{"formula": "CsIrTe2", "sg": "R-3m", "case": "+2.25% uniaxial strain along [0001]", "xc": "r2SCAN meta-GGA", "remark": "without LO-TO splitting", "highest zone-center phonon frequency [cm⁻¹]": 172}